Calculations on a nitrogen substitutional on oxygen (next to 1 Hf and 2 Ti) in ordered Hf0.5Ti0.5O2 (space group Cm) (12.5% N doping) with revPBE yield a net spin moment of the cell of 1 μB and a largest spin moment on one atom of 0.693 μB.

With DFT (PBEsol), we obtain for the YTiGe (100) surface (space group P4/nmm) (d_slab = 8.0 Å) a surface energy of 1.72 J/m².

With DFT (PBE), we obtain for neutral tellurium on the bismuth site in a sheet of GeBi2Te4 (28 atoms per supercell) (remark: doubtful: the moment doesn't fit the electron count, so bands are partly filled on this k-mesh) a computed gap between filled and empty levels of 0.000 eV.

With revPBE, we obtain for a silicon substitutional on phosphorus (site 1 of 5) in ordered Ga0.8Al0.2P (space group R3m) (20% Si doping) a computed gap between filled and empty levels of 0.000 eV.

With revPBE+D3(BJ), we obtain for a gold substitutional on zinc in MgZnGeO4 (space group Imma) (1 in every 4 substituted) (remark: doubtful: it includes the strain energy of another functional's geometry) a substitution energy of 4.94 eV.

Calculations on ordered Ge0.25Si0.75 (space group C2/m) with r2SCAN meta-GGA yield a lattice constant a of 12.88 Å, a lattice constant b of 3.885 Å, a lattice constant c of 6.723 Å, a density of 3.146 g/cm³, a mean distance to the nearest neighbour of 2.362 Å and a β of the conventional cell of 100.0 °.

With MACE-MPA-0 (machine-learned potential), we obtain for Ge3Si3N8 (space group Pm) a volume of 11.6 Å³ per atom.

With DFT (PBE), we obtain for neutral zirconium on the aluminum site (next to 8 Al, 3 W and 1 Zr) in ZrWAl6 (space group C2/m) (biaxially strained by +1% in the (001) plane (tetragonal {101}), cell of 24 atoms, relative to the elemental phases) (remark: doubtful: it includes the strain energy of another functional's geometry) a defect formation energy of 1.49 eV.